First-principles data

| crystal | system | theory | remark | result |
|---|---|---|---|---|
| substrate-free ZrO2 film with a thickness of 2 cation layers, cut parallel to the (100) plane of the polar Pca21 crystal | polar direction c, at the film's own equilibrium in-plane lattice, areas of the bulk-truncated cell, no surface passivation | r²SCAN+rVV10 | not checked against measurements; the film left that phase as it relaxed, and what it became depends on the search | mean bond length in cation layer 1 (counted from the surface, mean of both faces) 2.057 Å |
| gaseous AsH2(OH) | - | PBE0-D3(BJ) | - | As-H distance (centre to ligand) 1.532 Å; As-O distance (centre to ligand) 1.796 Å; intrinsic atomic orbital charge on the central As 0.51 e; Bader charge on the central As 1.19 e |